Computed values

formula & system & functional & remark & result \\
\hline
H interstitial near the o-Hf0.5Zr0.5O2(100)/a-SiO2 interface & site in a-SiO2 at 1.8 Å from interface no. 1, bound to 1 O in the +1 state and to 1 Si in the -1 state & TASK & one site in one model; a metastable level in HSE06; the H stays a proton, with its electrons on the stack's own atoms; the same calculation in HSE06 missed its lab check & Fermi energy, from the orthorhombic Hf0.5Zr0.5O2 VBM, at which charge states +1 and 0 are equally stable 4.67 eV; Fermi energy, from the orthorhombic Hf0.5Zr0.5O2 VBM, at which charge states 0 and -1 are equally stable 1.22 eV \\
an O vacancy near the interface of orthorhombic Hf0.5Zr0.5O2(100) on amorphous Al2O3 & 5.9 Å into the orthorhombic Hf0.5Zr0.5O2 from interface 1, at a site bonded to 1 Hf + 2 Zr & DFT-r2SCAN & one site in one model; a metastable level in HSE06; the same calculation in HSE06 missed its lab check & Fermi energy, from the orthorhombic Hf0.5Zr0.5O2 VBM, at which charge states +1 and 0 are equally stable 3.37 eV; Fermi energy, from the orthorhombic Hf0.5Zr0.5O2 VBM, at which charge states 0 and -1 are equally stable 4.24 eV; Fermi energy, from the orthorhombic Hf0.5Zr0.5O2 VBM, at which charge states -1 and -2 are equally stable 4.20 eV \\